Simulation summary

[LDA] AgCoAl (I4mm), (110) surface, 12.2 Å film: work function = 4.9 eV
[PBE+D3] Mg₂PCl (P3m1, no. 156): calculated widest gap near the Fermi level = 1.939 eV, calculated gap between filled and empty levels = 1.939 eV